Calculations on the (001) facet of Al8Ti [#139] (film thickness 5.8 Å) with PBEsol yield a WF of 4.31 eV.